Calculated properties

N solute at the (10-12)[1-210] STGB in hcp Ru, areal solute density 1.46 atoms/nm²; r2SCAN meta-GGA (remark: this method missed its lab check); E_seg at the most stable site (reference: most stable site in bulk Ru, negative = bound): -1.08 eV